bare Pt(111), full inhibitor layer of bis(dimethylamino)dimethylsilane (bound by SiMe2(NMe2)2 → SiC6H17N2* + ½ H2), 1.67 nm² cell, 1.2 molecules per nm² by r²SCAN+rVV10 (remark: another form might fill its gaps) → mean C–Pt bond distance between adsorbate and surface 2.06 angstrom, mean N–Pt bond distance between adsorbate and surface 2.22 angstrom, average Bader partial charge of the largest surface-bound fragment of a molecule 0.19 e, inhibitor-induced change in the dipole moment of the cell, relative to the uninhibited surface, positive if its positive end points away from the surface 2.27 e Å